V2IrCsO8 (P-3)
functional: DFT (r2SCAN)
minimum V–O interatomic distance: 1.62 angstrom
minimum Ir–O interatomic distance: 1.92 angstrom
minimum Cs–O interatomic distance: 3.25 angstrom